Compound; Space group; System; Theory; Remark; Surface formation energy [J/m2]
rhombohedral ordered Ga0.25Al1.75O3 (10-11); R-3; -; DFT-r2SCAN; -; 1.8
cubic CaMg7O8 (311); Fm-3m; -; DFT-r2SCAN; -; 1.9
cubic WGe (201); P2_13; -; DFT-r2SCAN; -; 1.8
Ca4Ga6O13; I-43m; (211) surface; DFT-r2SCAN; may be polar; 1.4
orthorhombic copper metavanadate (010); Cmmm; -; DFT-r2SCAN; -; 0.5
MnGa3; P42/mnm; (111) surface; DFT-r2SCAN; -; 1.1
monoclinic magnesium pyrovanadate (021); C2/m; -; DFT-r2SCAN; perhaps lowered by a distortion; 0.7
orthorhombic La3GeC (001); Pnma; -; DFT-r2SCAN; perhaps lowered by a distortion; 0.7